When Ti<sub>3</sub>SnO [Cmcm, no. 63] is calculated with DFT-r2SCAN, the magnetic moment per atom is 0.00 Bohr magnetons per atom. We ran DFT-r2SCAN on NbCu<sub>2</sub> [Immm, no. 71] and found that its magnetic moment per atom is 0.00 Bohr magnetons per atom.